Computed values

Formula & Space group & Case & Theory & Result \\
\hline
MgCd2ZnO4 & R3m & +1.8% shear strain between [0001] and [11-20] & r²SCAN & total energy per atom referenced to zero strain 0.187 meV atom⁻¹; shear stress component 0.240 GPa \\
Hg₃ZnTe₄ & Pm & uniaxially strained by -3.6% along [100] & GAM & total energy per atom referenced to zero strain 7.947 meV atom⁻¹; uniaxial stress σ (positive in tension) -1.817 GPa \\